{"compound": "(110) TiMnIrSn surface", "space_group": "F-43m, no. 216", "system": "4.4 Å thick film", "method": "LDA", "remark": "doubtful", "net magnetization [μ_B/atom]": 0.7}
{"compound": "(100) RuCo4Ni2 surface", "space_group": "I4mm, no. 107", "system": "5.0 Å thick film", "method": "BEEF-vdW", "remark": "doubtful: the cells may differ in a second way, such as a distortion that only some of them made, so their differences needn't come from the stated change", "net magnetization [μ_B/atom]": 1.2}
{"compound": "(001) V2Pd5 surface", "space_group": "C2/c, no. 15", "system": "10.5 Å thick film", "method": "HISS", "net magnetization [μ_B/atom]": 0.8}
{"compound": "(101) Zr2TiGa2 surface", "space_group": "P4/mbm, no. 127", "system": "8.3 Å thick film", "method": "HSE06", "net magnetization [μ_B/atom]": 0.4}